Computed values

r²SCAN+rVV10 predicts that the (10-13) surface of Ni2V4O9 in P-3c1 has an E_surf of 1.49 J m-2.
DFT-r2SCAN gives the (21-1) surface of Ge8Si15CS48 in P1 (remark: may be polar) an E_surf of 0.24 J m-2.
DFT-r2SCAN gives the (100) surface of Ga15Mo8AsO48 in #42 an E_surf of 0.70 J m-2.
DFT-r2SCAN gives the (211) surface of Tc3Fe13 in #38 an E_surf of 2.74 J m-2.
DFT-r2SCAN gives the (101) surface of Ag8Mg15HgGa8Te32 in I-4 an E_surf of 0.38 J m-2.
DFT-r2SCAN predicts that the (10-11) surface of Sr2Pb(AsO4)2 in #166 has an E_surf of 0.56 J m-2.
DFT-r2SCAN predicts that the (103) surface of Sm2Ir2Ge in #71 has an E_surf of 1.27 J m-2.
r²SCAN+U gives the (011) surface of Y16CrMo15O48 in #2 (remark: may be polar) an E_surf of 1.91 J m-2.
DFT-r2SCAN gives the (10-11) surface of TiFe6Ge6 in #191 an E_surf of 1.44 J m-2.
DFT-PBEsol gives the (11-22) surface of WC-type vanadium nitride an E_surf of 3.51 J m-2.
DFT-r2SCAN gives the (10-11) surface of chromium aluminum carbide MAX phase an E_surf of 2.11 J m-2.
DFT-r2SCAN predicts that the (151) surface of Nb5Ga13 in Cmmm has an E_surf of 1.63 J m-2.
DFT-r2SCAN gives the (001) surface of Ta2Ge in I4/mmm an E_surf of 1.78 J m-2.
DFT-r2SCAN predicts that the (011) surface of Ba2Ti11O24 in #2 has an E_surf of 0.69 J m-2.
DFT-r2SCAN predicts that the (310) surface of Bi11SbF36 in C2 has an E_surf of 0.47 J m-2.
DFT-r2SCAN predicts that the (20-1) surface of HfZr4N in #15 has an E_surf of 2.00 J m-2.
DFT-r2SCAN gives the (0001) surface of NdZnGa in #186 an E_surf of 1.28 J m-2.
DFT-r2SCAN gives the (100) surface of tau-Ni20AlB14 (without spin polarization) an E_surf of 1.90 J m-2.
DFT-r2SCAN gives the (100) surface of LiCu3Ru2O6 in #12 an E_surf of 1.07 J m-2.
DFT-r2SCAN gives the (211) surface of YAg4Al2 in #139 an E_surf of 1.19 J m-2.
DFT-r2SCAN predicts that the (20-1) surface of Ag4In3(AsSe6O24)(SeO4)2 in #12 has an E_surf of 0.33 J m-2.
DFT-r2SCAN gives the (10-10) surface of hcp Hf in P63/mmc an E_surf of 2.09 J m-2.
DFT-r2SCAN gives the (111) surface of pyrochlore yttrium dititanate in #227 an E_surf of 1.26 J m-2.
DFT-r2SCAN gives the (22-1) surface of KHo(CO3)2 in #15 an E_surf of 0.51 J m-2.